Calculated properties

When Zn on the Al site (site 2 of 3) in AlInN2 (Cm, No. 8) (1 in every 8 substituted) is calculated with AM05 (remark: doubtful: it includes the strain energy of another functional's geometry), the substitution energy is 4.0 eV.
When Na substituting for Gd in M-type GdTaO4 (C2/c) (1 in 4) is calculated with DFT-PBEsol, the substitution energy is 9.3 eV.
When F on the O site (next to 1 Ir) in IrBa2O4 (I4/mmm, No. 139) (1 in every 20 substituted) is calculated with TM (remark: doubtful: it includes the strain energy of another functional's geometry), the substitution energy is -1.5 eV.
We ran DFT (r2SCAN) on Zn on the Li site in HgLiCsTe2 (I-4m2, No. 119) (1 in every 5 substituted) and found that its substitution energy is 2.1 eV.